Computed values

CdHg₃Se₄ (P4̄3m); Stillinger-Weber (force field); energy relative to the composition-weighted average of CdSe and HgSe in their F4̄3m forms: 0.059 meV atom⁻¹
Al₃AsSb₂ (I4̄m2), +1.5% [001] uniaxial strain; PBEsol+D3(BJ); volume per atom: 26.3 Å³ per atom
Si₂CN₄ (Aea2), -1.2% [100] uniaxial strain; PET-MAD-S 1.6 (machine-learned potential); lowest optical phonon frequency at Γ (imaginary shown as negative): 105.8 1/cm
RbNiH (Cmcm); DFT-PBEsol; bulk modulus B0: 22 GPa